DFT results

Ag8Sn3VTe4S8 in Fmm2, (110) surface plane by r²SCAN+rVV10 (remark: perhaps lowered by a distortion) => E_surf 0.51 J m⁻²
HgZnSeS in R3m by r²SCAN+rVV10 => formation energy from the elements -0.53 eV per atom